low-density a-InGaZnO4 model with ρ = 5.24 g·cm⁻³, In atom (bonded to 5 O; 3.47 Å from the defect) at interstitial H (charge +1; as a hydroxyl; nearest metals In at 2.6 Å, In at 2.6 Å, In at 2.9 Å, Ga at 3.1 Å and In at 3.1 Å); LAK on r2SCAN geometries (remark: such values missed their lab check, which had only other elements; a learned potential made the glass); C_Q (e²qQ/h) of ¹¹⁵In -282 MHz